The band of the O-H stretch of weakly hydrogen-bonded OH bonded to Hf and Si (one mode per cell) at the reacting site after the step O-H* + O-Hf(OH)3* → (O)2Hf(OH)2* + H2O (earlier: HfCl4 binds at O-H and loses Cl as HCl, then H2O replaces the grafted group's Cl with OH, releasing HCl (three times)) on amorphous SiO2 with a surface OH density of 4.1 nm⁻² (A_cell = 1.5 nm²) was studied in r2SCAN+rVV10 (remark: one small patch, and a learned potential made the glass; the product may have lower forms), where its average bond length for the stretching mode equals 0.969 angstrom, its Cartesian spring constant between the bonded atoms along the internuclear axis equals 45.9 eV/Å² and its H···O hydrogen-bond length equals 2.55 angstrom.